CuAlO5As in Pnma / r2SCAN+U / energy of formation: -1.9 eV per atom
Ni2Sr4O7 in P21/c / r2SCAN+U / energy of formation: -2.3 eV per atom
tetragonal SiS2 in I-42d, no spin / DFT (r2SCAN) / energy of formation: -0.7 eV per atom [lab value: SiS2 (Ibam): formation enthalpy = -250.6 kJ/mol (298 K)]
Mn3Sb2 in P-4m2 / DFT (r2SCAN) / energy of formation: -0.1 eV per atom
NbScF7 in P21 / r2SCAN+rVV10 / energy of formation: -3.7 eV per atom
V2La2Ge3 in Immm / DFT (r2SCAN) / energy of formation: -0.6 eV per atom
CaZrSe3 in P2/m / DFT (r2SCAN) / energy of formation: -1.9 eV per atom
MnTi2 in I4/mmm / DFT (r2SCAN) / energy of formation: -0.1 eV per atom
Pd2Bi2O2Te in I4mm / r2SCAN+rVV10 / energy of formation: -0.7 eV per atom
MoTi3N5 in P21/m, no spin / DFT (r2SCAN) / energy of formation: -1.4 eV per atom
AuScO in P-1 / DFT (r2SCAN) / energy of formation: -2.3 eV per atom
Pd3Sn2Se2 in R-3m / r2SCAN+rVV10 / energy of formation: -0.4 eV per atom
CoWO7Se in Pmmn / r2SCAN+U+rVV10 / energy of formation: -1.4 eV per atom
LiTlBr4 in P21/c / r2SCAN+rVV10 / energy of formation: -0.9 eV per atom
chromium orthovanadate in Cc / hybrid DFT (HSE06) / energy of formation: -2.3 eV per atom
Au2SbSe3 in C2/m, no spin / r2SCAN+rVV10 / energy of formation: -0.1 eV per atom
Ag3Mg3Sc4 in P4mm / DFT (r2SCAN) / energy of formation: -0.2 eV per atom
Zr3HfTh2Se6S6 in P1 / r2SCAN+rVV10 / energy of formation: -1.8 eV per atom
Zn4PtRh4Ge in R-3m / DFT (r2SCAN) / energy of formation: -0.6 eV per atom
ZrTa2Ge3 in P21/c / DFT (r2SCAN) / energy of formation: -0.5 eV per atom
IrCoMnSi in C2 / DFT (r2SCAN) / energy of formation: -0.3 eV per atom
NaAl(CO3)2·10H2O in P-1 / r2SCAN+rVV10 / energy of formation: -1.3 eV per atom
silver niobium oxide in C2/m / DFT (r2SCAN) / energy of formation: -2.1 eV per atom
NbHfSi2 in I4/mmm / DFT (r2SCAN) / energy of formation: -0.5 eV per atom